Calculations on WSi3C4 (space group P-43m) with revPBE yield an E_f of 0.24 eV per atom.
With r2SCAN, we obtain for the (1 1 0) facet of HfBiZn (space group P4/mmm, no. 123) (9.1 Å thick film) (remark: doubtful: the cells may differ in a second way, such as a distortion that only some of them made, so their differences needn't come from the stated change) an electronic DOS in a window of about ±0.2 eV centered on the Fermi energy of 0.514 states/eV per atom.
Calculations on the (0 1 0) facet of MoGeSi (space group Cmmm, no. 65) (4.0 Å thick film) with PBE yield a surface energy σ of 1.74 J m-2.
Calculations on a (100) film of WP (approximately 11 Å thick, with C on the outermost P sites) with LDA yield a mean nearest-neighbour (NN) spacing of 2.322 Å, an out-of-plane distance between the outermost atoms of 9.166 Å and a separation between a replacement atom and the closest atom in the rest of the thin film of 2.140 Å.
Calculations on ZnAg3 (space group Imm2, no. 44) with PBE+D3(BJ) (remark: doubtful: it includes the strain energy of another functional's geometry) yield a ΔE_mix vs. P63/mmc Zn and P63/mmc Ag of -32.27 meV per atom.
With LDA, we obtain for ordered AlAs0.25P0.75 (space group P-43m, no. 215) an average volume per atom of 20.6 Å³/atom.
With AM05, we obtain for a (001) film of Zr2N2O (thickness ≈ 8 Å, indices referred to the ordered cell, S substituted for the outermost O) an E_vac − E_F of 4.50 eV.
Calculations on a neutral S vacancy (next to 3 Nb) in NbWS2Se2 (space group P3m1) (24-atom cell, from the pure elements) with MACE-MPA-0 (machine-learned potential) (remark: doubtful: it includes the strain energy of another functional's geometry) yield an E_f of 2.47 eV.